[optB86b-vdW on r²SCAN geometries] Al2Au (space group Fm-3m), molybdenum at the aluminum position (MoAl), rich limits set by the pure elements or spontaneous vacancies, ignoring other compounds (remark: not checked against measurements; a moment differs between the k-meshes; may not be converged with the cell's size): dissolution energy of Mo from bulk Mo (Au-rich) = 2.09 eV, dissolution energy of Mo from bulk Mo (Al-rich) = 2.75 eV
[PBEsol on r²SCAN geometries] Nb4N3 (space group I4/mmm), molybdenum interstitial (Mo_i) (remark: not checked against measurements): heat of solution of Mo from bulk molybdenum = 7.06 eV
[PBEsol on rescaled r²SCAN geometries] RuO2 (space group P42/mnm), one N atom captured by the Ru monovacancy, N next to 1 O, one O atom moved from its own site to a site of Ru, including the vacancy's formation, N taken from NH3 with release of H2, removed Ru referred to the pure element (remark: not checked against measurements; run without spin, though r2SCAN would give the crystal moments): heat of solution without zero-point correction = 5.18 eV, solution energy with zero-point vibrational energy (ZPVE) evaluated at the r2SCAN level = 4.81 eV
[r²SCAN+rVV10 on rescaled r²SCAN geometries] IrSi (space group Pnma), chlorine interstitial (Cl_i), most stable site, Cl taken from Cl2 gas (remark: not checked against measurements; the small cell strains the interstitial, raising its energy): heat of solution without zero-point correction = 4.70 eV, solution energy with zero-point vibrational energy (ZPVE) evaluated at the r2SCAN level = 4.75 eV
[optB86b-vdW on r²SCAN geometries] NiSi2 (space group Fm-3m), yttrium at the silicon position (YSi), rich limits set by the pure elements or spontaneous vacancies, ignoring other compounds (remark: not checked against measurements): dissolution energy of Y from bulk Y (Ni-rich) = 0.15 eV, dissolution energy of Y from bulk Y (Si-rich) = 0.64 eV
[DD-PBE0 on r²SCAN geometries] an extra Ir atom in amorphous TiSi2O6, charge 0, mean over cells' lowest sites (remark: not checked against measurements; a learned potential made the glass; the glass settled further in some cells): E_sol (ref. free Ir atom) = -2.60 eV
[RPBE on r²SCAN geometries] TiC (space group Fm-3m), vanadium interstitial (remark: not checked against measurements): heat of solution of V from bulk vanadium = 6.46 eV
[PBEsol on rescaled r²SCAN geometries] Al2Pt (space group Fm-3m), boron interstitial (B_i), most stable site, B takes a site of Pt and pushes that atom out, B next to 8 Al, host Pt displaced off the lattice sites, B taken from B2H6 with release of H2 (remark: not checked against measurements; the lowest interstitial has a host atom off its site, which may take a high barrier to reach; in the undisturbed crystal it would dissolve less, bind to vacancies much more strongly and perhaps move faster): heat of solution without zero-point correction = 1.34 eV, solution energy with zero-point vibrational energy (ZPVE) evaluated at the r2SCAN level = 0.97 eV
[r²SCAN+rVV10 on rescaled r²SCAN geometries] Ta2C (space group P-3m1), O trapped at a vacancy of C, O next to 6 Ta, including the vacancy's formation, O taken from H2O with release of H2, removed C referred to the pure element (remark: not checked against measurements): heat of solution without zero-point correction = 1.22 eV, solution energy with zero-point vibrational energy (ZPVE) evaluated at the r2SCAN level = 0.99 eV
[r²SCAN+rVV10 on rescaled r²SCAN geometries] TaN (space group P-62m), helium interstitial (He_i), most stable site, He taken from He gas (remark: not checked against measurements): heat of solution without zero-point correction = 4.94 eV, solution energy with zero-point vibrational energy (ZPVE) evaluated at the r2SCAN level = 5.03 eV
[PBEsol on r²SCAN geometries] TaB₂ (space group #191), zinc dopant on a boron site (remark: not checked against measurements): dissolution energy of Zn with elemental bulk Zn and B as reference states = 2.74 eV
[PBEsol on rescaled r²SCAN geometries] CoSi2 (space group Fm-3m), O trapped at a vacancy of Si, O next to 1 Si and 2 Co, including the vacancy's formation, O taken from H2O with release of H2, removed Si referred to the pure element (remark: not checked against measurements): heat of solution without zero-point correction = 3.70 eV, solution energy with zero-point vibrational energy (ZPVE) evaluated at the r2SCAN level = 3.49 eV